Calculated properties

wurtzite Al0.75Sc0.25N with Ga on 16.7% of the cation sites, (0001) film at 0% biaxial strain, one quasi-random Al28Sc12Ga8N48 cell, uniform polarization reversal through the layered hexagonal structure
functional: LDA
remark: the same calculation in r2SCAN+rVV10 missed its lab check; real films switch at far lower fields
E$_c$,int from the path's maximum slope, forward direction: 26.6 MV/cm
intrinsic E$_c$ from the steepest slope of the path (backward): 26.3 MV/cm

vapor-phase H$_2$O addition to VOCl$_3$ producing V(OH)$_2$Cl$_3$
functional: CCSD(T)//ωB97X-D3(BJ)
remark: not checked against measurements
molar reaction enthalpy Δ$_r$H at T = 298 K: 88.0 kJ/mol